Calculated properties

freestanding (001)-oriented HfO2 thin film 2 cation layers thick, cut from the ferroelectric orthorhombic Pca2_1 phase, polar axis [001], no adsorbates, faces labeled by the initial (as-cut) polarization direction; PBEsol on r2SCAN+rVV10 geometries (remark: not checked against measurements; the film left that phase as it relaxed, and what it became depends on the search); excess energy per surface area (mean of both faces, relative to the crystal) 1.377 J/m²; energy relative to the bulk monoclinic (P21/c) phase 1185.6 meV per cation; vacuum level at the polarization's positive face minus that at its negative face 0.00 eV
a free-standing (101) film of 8 cation layers cut from polar orthorhombic (Pca21) ZrO2, polar axis c, 1×2 cell, with 1 × (OH⁻ added on the positive face and H⁺ added on the negative face) per 74 Å² cell; LDA on r2SCAN+rVV10 geometries (remark: not checked against measurements; includes the effect of the field from its faces' net charge); excess energy per surface area (mean of both faces, relative to the crystal and free H2O at 0 K) 1.624 J/m²; energy relative to the bulk monoclinic (P21/c) phase and free H2O at 0 K 509.9 meV per cation; energy change from the bare film (per pair of charges put on the faces, taking up H2O, negative if favorable) -3.692 eV
substrate-free Hf0.5Zr0.5O2 film 2 cation layers thick, cut parallel to the (101) plane of the tetragonal P42/nmc crystal, indexed with a = 3.6 Å, b = 3.6 Å, c = 5.2 Å, Hf and Zr on alternating planes, each surface with 4 × (2 F in place of one O) per 45 Å²; r2SCAN+rVV10 (remark: not checked against measurements; the film left that phase as it relaxed, and what it became depends on the search; the phase may yet survive in DFT); excess energy per surface area (mean of both faces, relative to the crystal and free HF and H2O at 0 K) -1.244 J/m²; energy relative to the bulk monoclinic (P21/c) phase and free HF and H2O at 0 K -780.5 meV per cation; energy change from the bare film (per O replaced by 2 F, taking up HF and giving off H2O, negative if favorable) -1.884 eV; magnitude of the difference between its faces' vacuum levels 0.00 eV
freestanding (0001)-oriented film of wurtzite GaN (P63mc, 2 cation layers thick), bare, faces named by its polarization as cut; LDA on r2SCAN+rVV10 geometries (remark: not checked against measurements; the film left that phase as it relaxed, and what it became depends on the search); excess energy per surface area (mean of both faces, relative to the crystal) 1.378 J/m²; energy relative to the bulk wurtzite (P63mc) phase 755.5 meV per cation; vacuum level at the polarization's positive face minus that at its negative face 0.00 eV